DFT results

Q: What does optB88-vdW//r2SCAN+rVV10 give for the reaction ZrCp(NMe2)3 → Zr(C5H5)(NMe2)2* + NMe2* (ZrCp(NMe2)3 = (cyclopentadienyl)tris(dimethylamido)zirconium) on clean TiN(100) (lateral cell area: 1.16 nm²) (remark: not checked against measurements)?
A: The final-state energy with products adsorbed, relative to reactants at infinite separation is -2.70 eV.

Task: estimate the transition-state theory on r2SCAN+rVV10 result for the reaction AlH3(NMe3) → AlH3* + NMe3 (AlH3(NMe3) = trihydrido(trimethylamine)aluminium) at a full inhibitor layer of (dimethylamino)trimethylsilane (bound by SiMe3(NMe2) + H* → SiC3H9* + C2H7N; 2.8 per nm²) on a-SiO2 with a surface OH coverage of 4.1 per nm² (at a gas pressure of 10 Pa, in a 1.45 nm² simulation cell) (remark: not checked against measurements; from a constrained structure, not a true saddle; one patch of a glass that a learned potential made; the products lie above the transition state; the slab has a lower form; with estimated vibrations).
Answer: base-10 logarithm of the per-site net rate in s⁻¹ at 150 °C, assuming no competing reactions -3.7, base-10 logarithm of the per-site net rate in s⁻¹ at 250 °C, assuming no competing reactions -2.3 and base-10 logarithm of the per-site net rate in s⁻¹ at 350 °C, assuming no competing reactions -1.6

Q: What does rev-vdW-DF2//r2SCAN+rVV10 give for the reaction Ru(tmm)(CO)3 → C7H5O3Ru* + H* (by C-H scission, on the surface's metal atoms; Ru(tmm)(CO)3 = tricarbonyl(trimethylenemethane)ruthenium) at a full inhibitor layer of aniline (bound by aniline → C6H6N* + ½ H2; 4.0 per nm²) on (0001) face of ruthenium with atomic oxygen adsorbed in one of every four hcp hollows (2×2 periodicity) (lateral cell area: 1.76 nm²) (remark: not checked against measurements; includes a rearrangement of the surface; the inhibitors move aside, over an unknown barrier)?
A: The final-state energy with products adsorbed, relative to reactants at infinite separation is 1.54 eV.

Q: What does transition-state theory on r2SCAN+rVV10 give for (cyclopentadienyl)tris(dimethylamido)hafnium adsorbed on (NH2 + H)/Si(100)-(2×1) (1 NH2 and 1 H per dimer, all NH2 on the same side of the row) (at a gas pressure of 10 Pa, in a 1.18 nm² simulation cell) (remark: not checked against measurements)?
A: The log10 of the equilibrium fractional coverage of the molecular (non-dissociated) precursor state at 250 °C, ignoring its reactions is -8.9.

Task: estimate the transition-state theory on r2SCAN+rVV10 result for tetrakis(tert-butoxo)hafnium adsorbed on a-Si3N4 with 4.3 F/nm² and 4.3 NH/nm² (at a gas pressure of 10 Pa, in a 1.16 nm² simulation cell) (remark: not checked against measurements; crowded by its periodic images; one patch of a glass that a learned potential made; the slab has a lower form).
Answer: log10 of the equilibrium fractional coverage of the molecular (non-dissociated) precursor state at 250 °C, ignoring its reactions -5.5

Q: What does transition-state theory on r2SCAN+rVV10 give for the reaction [C2H6N]* + Ru(EtCp)2 → EtCp* + [C2H6N]Ru(EtCp) (Ru(EtCp)2 = bis(ethylcyclopentadienyl)ruthenium) at a full inhibitor layer of (dimethylamino)trimethylsilane (bound by SiMe3(NMe2) → SiC3H9* + C2H6N*; 1.1 per nm²) on Mo(110)-(2×1)-O (0.5 ML, threefold hollow sites) (at a gas pressure of 10 Pa, in a 1.82 nm² simulation cell) (remark: not checked against measurements; a structure isn't fully relaxed; from a constrained structure, not a true saddle; the products lie above the transition state; with estimated vibrations)?
A: The base-10 logarithm of the per-site net rate in s⁻¹ at 150 °C, assuming no competing reactions is -33.9, the base-10 logarithm of the per-site net rate in s⁻¹ at 250 °C, assuming no competing reactions is -26.8 and the base-10 logarithm of the per-site net rate in s⁻¹ at 350 °C, assuming no competing reactions is -22.0.

Task: estimate the transition-state theory on r2SCAN+rVV10 result for the reaction [C4H9S]* + AlMe2(OiPr) → Me* + [C4H9S]AlMe(OiPr) (AlMe2(OiPr) = isopropoxodimethylaluminium) at a full inhibitor layer of butanethiol (bound by BuSH → C4H9S* + ½ H2; 6.1 per nm²), less one molecule per cell, on bare tungsten(110) (at a gas pressure of 10 Pa, in a 1.48 nm² simulation cell) (remark: not checked against measurements; from a constrained structure, not a true saddle; the reference layer relaxed to a lower form; with estimated vibrations).
Answer: base-10 logarithm of the per-site net rate in s⁻¹ at 150 °C, assuming no competing reactions -15.1, base-10 logarithm of the per-site net rate in s⁻¹ at 250 °C, assuming no competing reactions -11.3 and base-10 logarithm of the per-site net rate in s⁻¹ at 350 °C, assuming no competing reactions -8.7

Q: What does r2SCAN+rVV10 give for the reaction N-H* + MoCl5 → N-MoCl4* + HCl on aminated monoclinic HfO2(001) with 3.8 × 10¹⁴ cm⁻² bridging NH2 and 3.8 × 10¹⁴ cm⁻² bridging OH (lateral cell area: 1.06 nm²) (remark: other bonds change too; the slab has a lower form)?
A: The Mo–N bond length of the newly formed bond in the product is 1.70 Å.